Interstitial N in alpha-Al2O3 in R-3c (charge 0, spin 1/2, about C1 symmetry, nucleus: O with 4 Al at 1.83 to 2.08 Å, 2.35 Å from the atom with the most spin) was studied in DFT-HSE06, where its ¹⁷O A<sub>iso</sub> equals -16.2 MHz, its electron–nuclear dipolar coupling constant T for ¹⁷O (A∥ = A<sub>iso</sub> + 2T) equals -5.50 MHz, its spin-up minus spin-down electron count in the atom's Voronoi cell equals 0.030 electrons, its N<sub>s</sub>↑ − N<sub>s</sub>↓ in the atom's PAW sphere equals 0.002 electrons and its PAW-sphere p spin population of the atom equals 0.025 electrons.